formula	space group	functional	electron effective mass m* [m_e]
MgInVO4	P41	r2SCAN+U	28.00